Simulation summary

trigonal Mn2Co3Al in No. 164 | DFT (r2SCAN) | volumetric mass density: 7.64 g/cm^3 | signed distance to the hull of all other phases (positive above): 37 meV atom⁻¹ | cohesive energy: 4.29 eV/atom | Fermi-level density of states: 0.81 per eV per atom